Calculated properties

stibnite (antimony trisulfide), Sn substituting for S (Sn_{S}), at the 4c position, 3 × Sb at ⟨d⟩ = 2.75 Å by r2SCAN+rVV10 → net atomic charge of Sn from Bader analysis, defect charge state +6 1.05 e, net atomic charge of Sn from Bader analysis, defect charge state +4 1.01 e, net atomic charge of Sn from Bader analysis, defect charge state +2 0.78 e, net atomic charge of Sn from Bader analysis, defect charge state 0 0.46 e, net atomic charge of Sn from Bader analysis, defect charge state -2 0.03 e
fluorinated rutile SnO2(110), with 9.3 F per nm², top Sn atom (originally bonded to 5 O and 1 F) carrying 1 TMEDA (TMEDA = tetramethylethylenediamine), 1.29 nm² cell by r2SCAN+rVV10 (remark: a state may be metastable; its electronic state is in doubt; sensitive to the slab's thickness) → q_Bader(Sn) 2.49 e, total Bader charge of the ligands 0.73 e, displacement of the Sn atom toward the vacuum 0.08 Å, minimum bond length of the Sn atom to the surface 2.04 Å, Nb(Sn–surface), remaining 5